We ran HISS on C on Si's site near the interface of nitrided SiO2 on the polar faces of 4H-SiC (3.9 Å into the 4H-SiC from interface 2, the C face, (000-1), of 4H-SiC against nitrided SiO2, at a site bonded to 4 C) (remark: one site in one model; the same calculation in HSE06 missed its lab check) and found that its (+1/0) charge transition level above the VBM of 4H-SiC is 0.03 eV.